{"compound": "divanadium nitride", "space_group": "P-31m", "system": "W diffusing interstitially", "method": "optB86b-vdW on r2SCAN geometries", "remark": "not checked against measurements", "energy of the true interstitial relative to the lowest-energy configuration, in which it occupies a host site [eV]": 0.65}